[r2SCAN] Al at the Σ11 (113)[1-10] symmetric tilt grain boundary in fcc Ir, substituting for Ir 2.3 Å from the boundary plane, one solute atom per 0.86 nm² (remark: this method missed its lab check): impurity segregation energy with respect to the substitutional position in bulk Ir (negative = attractive) = 0.06 eV